compound & system & theory & electron affinity χ [eV] \\
\hline
GaInNAs & (11$\bar{2}$0) thin film, about 8 Å thick (on the ordered crystal's own axes), with P for the outermost As & DFT (PBE) & 4.6 \\